Calculations on the nitrogen–hydrogen complex (N_{i}–H_{i}) in wurtzite AlN [#186] (charge +1, spin 1/2, about C1 symmetry, nucleus: Al with 4 N at 1.85 to 1.87 Å, 1.85 Å from the atom with the most spin) with r²SCAN on HSE06 geometries (remark: the isotropic part lacks core polarization) yield a ²⁷Al isotropic hyperfine coupling constant of -24.1 MHz and a ²⁷Al dipolar hyperfine coupling b (A∥ = a_iso + 2b) of 0.40 MHz.

With r²SCAN on HSE06 geometries, we obtain for N on O's site in α-Al2O3 [R-3c] (charge 0, spin 1/2, about C2 symmetry, nucleus: Al with 6 O at 1.85 to 2.02 Å, 4.69 Å from the atom with the most spin, mean of 2 alike) (remark: the isotropic part lacks core polarization) a ²⁷Al isotropic hyperfine coupling constant of 3.57 MHz and a ²⁷Al dipolar hyperfine coupling b (A∥ = a_iso + 2b) of 0.81 MHz.